First-principles data

SrPtZn (P6̄2m); PET-OMat-S (machine-learned potential) (remark: without LO-TO splitting); highest phonon wavenumber at q = 0 (without LO–TO splitting): 167 cm⁻¹
SrSbO₂Cl (Cmcm); SevenNet-0+D3(BJ) (machine-learned potential); softest optical mode frequency at q = 0 (negative if unstable): 93.35 cm⁻¹
W₅Mo₄ (101) (I4/mmm), thickness t = 11.9 Å; r²SCAN; work function Φ: 4.0 eV
Ti₃Ta₃V₂C₄ (P3m1), Mo substitutional on Ta (Mo_Ta) (site 2 of 3), site fraction 1/12; PBEsol; DOS within ~0.4 eV of EF: 0.726 states/eV per atom; spin polarisation in the vicinity of the Fermi level: 11.07 %; net spin magnetic moment per cell: 10.83 Bohr magnetons; largest local magnetic moment (spin contribution): 1.302 Bohr magnetons
RhSn (P3̄m1); PBEsol; DOS within ~0.4 eV of EF: 0.418 states/eV per atom
TaPt3Ni (C2/c), (110) surface, 8.5 Å film; HSE06; DOS within ~0.2 eV of EF: 0.581 states/eV per atom
cubic perovskite strontium titanium oxide; HSE06; calculated largest eigenvalue gap in the neighborhood of the Fermi level: 3.241 eV; calculated occupied-unoccupied gap: 3.241 eV; vs experiment: band gap 3.2 eV (298 K)
InGa₆P₃As₄ (P1); r²SCAN; lattice constant a: 3.978 angstrom; unit-cell parameter b: 6.901 angstrom; unit-cell edge length c: 11.97 angstrom
InAl₃N₂P₂ (112̄0) (P3m1), thickness t = 3.5 Å; HSE06; calculated E_gap: 2.6 eV
beta-osmium tetraphosphide (001) (P1̄), thickness t = 18.7 Å; MACE-MPA-0 (machine-learned potential); γ_surf: 1.5 J m-2
tungsten dinitride (WN₂) (P6₄22), (112̄0) face, thickness t = 12.6 Å; r²SCAN; γ_surf: 2.7 J m-2
YWN3 (Ama2), (010) surface, 21.7 Å film; HSE12; calculated E_gap: 2.8 eV
KNaPtAs₂ (Cmcm); r²SCAN; volume: 25 Å³ per atom
CaNbRh2 (P4/mmm), (110) surface, 8.9 Å film; r²SCAN; γ_surf: 1.4 J m-2
Mo4Cr2S4AsSe7 (Pm), close pair; rVV10 (remark: doubtful); net spin magnetic moment per cell: 0.180 Bohr magnetons; largest local magnetic moment (spin contribution): 1.381 Bohr magnetons
indium tribromide (InBr₃) (C2/m), 2D slab, N = 2 layers; rev-vdW-DF2; ionisation energy: 7.4 eV
Fe₃As (0001) (P6₃/mmc), thickness t = 10.5 Å; r²SCAN; net spin moment: 2.1 μ_B/atom
Zr₂TiN (112̄0) (P6₃/mmc), thickness t = 7.9 Å; LDA (remark: doubtful: it includes the strain energy of another functional's geometry); γ_surf: 2.1 J m-2
SnGe2Si3N8 (Imm2), C substituting for N (next to 2 Ge and 2 Si), 1 in 16; LDA (remark: doubtful); net spin magnetic moment per cell: 0.291 Bohr magnetons; largest local magnetic moment (spin contribution): 0.064 Bohr magnetons
HfTi₂C (100) (Cmmm), thickness t = 6.9 Å; r²SCAN; work function Φ: 4.1 eV
diiron silicide (Fe₂Si) (P6̄2m), (101̄0) face, thickness t = 16.7 Å; r²SCAN; work function Φ: 4.7 eV
orthorhombic CuGeO3 (Pmma), Bi substituting for Cu, 1 in 6; SCAN+rVV10 (remark: not the ground state); net spin magnetic moment per cell: 4 Bohr magnetons; largest local magnetic moment (spin contribution): 0.664 Bohr magnetons
SrMg₂InSn (I4mm); r2SCAN+SOC; DOS within ~0.2 eV of EF: 0.232 states/eV per atom
BeSnSb2 (I-42d), (110) surface, 14.9 Å film; v2-sregTM (remark: doubtful: the gap is so narrow that the bands may be crossed or inverted); calculated E_gap: 0.1 eV